Task: estimate the ωB97M-V//ωB97X-D3(BJ) result for gaseous SiMe(OEt)2 (name: diethoxo(methyl)silicon).
Answer: Si(3p) character of the hole left by vertical ionisation 42 %, Si(3s) character of the hole left by vertical ionisation 20 %, O(2p) character of the hole left by vertical ionisation 19 %, C(2p) character of the hole left by vertical ionisation 6 %, H(1s) character of the hole left by vertical ionisation 5 % and share of the vertical-ionization hole orbital not accounted for by the isolated atoms' occupied shells 6 %

Q: What does a collision-limit estimate on CCSD(T)//PBE0-D3(BJ) give for the gas-phase reaction YCp3(OMe2) → YCp3 + Me2O (remark: not checked against measurements)?
A: The log10 of the upper limit to the high-pressure-limit rate constant (s⁻¹) at 200 °C is 11.7 and the log10 of the upper limit to the high-pressure-limit rate constant (s⁻¹) at 300 °C is 12.8.

Task: estimate the r2SCAN result for Si (silicon) [No. 227] (under [100] uniaxial tensile stress).
Answer: true stress at 1% tensile strain 1.37 GPa, true stress at 2.5% tensile strain 3.48 GPa, true stress at 5% tensile strain 7.09 GPa, true stress at 7.5% tensile strain 10.7 GPa, true stress at 10% tensile strain 14.4 GPa and true stress at 12.5% tensile strain 17.9 GPa

Task: estimate the r2SCAN+rVV10 result for an O atom (bonded to C, and to Ir of the surface) of intact adsorbed HCOOH on Ir(111) with one fcc-bound O atom per four top-layer Ir atoms (2×2 periodicity) (at a coverage of 0.98/nm²).
Answer: O–C bond length 1.23 Å, O(adsorbate)-Ir(surface) bond distance 2.14 Å and Δz above the uppermost heavy atom of the adsorbate-free surface 0.9 Å

Q: What does RPBE ΔSCF on r2SCAN+rVV10 geometries give for a surface Ta atom (bonded to 5 N, and to C of the adsorbate; 0.6 Å below the adsorbate-free surface's top heavy atom; one of 2 alike) beside intact adsorbed hexafluoroacetylacetone (enol) on structurally distorted (100)-oriented cubic TaN with a bare surface (at a coverage of 0.65/nm²) (remark: its lab check passed, but had no case like this; the thin slab distorts; the surface is metastable, as it has a lower form; the slab is probably too thin, so it may be 0.4 eV off)?
A: The Ta 4f7/2 chemical shift referenced to the substrate's own Ta 4f7/2 line is -0.26 eV.

Q: What does r2SCAN ΔSCF on r2SCAN+rVV10 geometries give for a C atom (in CH3; bonded to 3 H, and to 2 Rh of the surface; one of 2 alike) of reacted SiMe3(NHSiMe3) (split into C4H13NSi2 (on Rh) and 2 × CH3 (on Rh)) on uncovered (111) face of rhodium (at a coverage of 1.01/nm²) (remark: its lab check passed, but had no case like this; other products may be lower)?
A: The C 1s binding energy (referenced to the Fermi level, calibrated to one measured line) is 283.98 eV.

Q: What does transition-state theory on ωB97M-V//r2SCAN+rVV10 give for the reaction AcOH → OAc* + H* (by O-H scission, opening one of the surface's Si-N bonds; AcOH = acetic acid) on β-Si3N4(0001) with 6.0 OH/nm² and 6.0 NH/nm² (cell footprint 1.50 nm², gas pressure set to 10 Pa) (remark: r2SCAN+rVV10 missed its lab check on sticking probabilities; a higher saddle may lie on the way; a lower path may exist; the slab has a lower form; with estimated vibrations)?
A: The log10 of the forward rate constant from the adsorbed state (s⁻¹) at 250 °C is -6.0.

Task: estimate the RPBE result for the fcc Cu Σ5(310)[001] symmetric tilt grain boundary with substitutional Sb (one Sb atom per 0.20 nm² of GB area, tension normal to the GB at 0 K, lateral lattice parameters fixed, 40-site bicrystal, minimum width 3.6 Å, GB spacing 12 Å) (remark: not checked against measurements; usually a few % past an instability).
Answer: ideal tensile strength (ITS, max. normal stress) 11.4 GPa